Simulation summary

- Pt₈GeSi₇ [Pm, no. 6], (001) plane strained biaxially by +1.2%: vdW-DF-cx density of states N(E) averaged over approximately E_F ± 0.4 eV 0.262 states/eV per atom